* AgBSe2, neutral Ag-on-Se antisite (3-fold site) in a sheet, 32-atom cell: PBEsol computed widest DOS gap near the Fermi level EF 0.961 eV, computed occupied-unoccupied gap 0.157 eV
* La2CrAl3 (P63/mmc), (10-10) surface, 4.9 Å film: PBEsol+DMFT computed bandgap 0.0 eV
* Zn3HgGe2Te8 (C2): BLYP+D3 (remark: doubtful: the gap is so narrow that the bands may be inverted) harmonic mean of the directional hole effective masses 0.120 mₑ
* Sr4CaO5 (I4/m), (001) surface, 5.1 Å film: SCAN+rVV10 (remark: doubtful: it includes the strain energy of another functional's geometry) γ_surf 0.7 J/m^2
* intermetallic CaCu2Zn3 (P6/mmm), neutral vacancy on the zinc sublattice, periodic cell with 36 atoms: r2SCAN average outward relaxation of the first-neighbor shell around the defect 0.010 Å, maximum host-atom displacement 0.066 Å
* molybdenum vanadium selenide MoVSe4 (Pmma), chlorine-for-selenium substitution (next to 1 Mo and 2 V), x_Cl = 6.25%: GAM electronic density of states near the Fermi level (within about 0.4 eV) 0.472 states/eV per atom, spin polarization ratio near the Fermi energy -18.71 %, total spin moment ms of the cell 2.104 Bohr magnetons, maximum atom-resolved spin moment 0.806 Bohr magnetons
* Lu2CAt2 (P-3m1): rVV10 mean atomic volume 27 Å³ per atom
* magnesium scandium sulfide MgScS2 (R-3m), neutral native sulfur interstitial, 28-atom simulation cell, with respect to the elemental phases: HSE06 (remark: doubtful: it includes the strain energy of another functional's geometry) defect formation energy 1.3 eV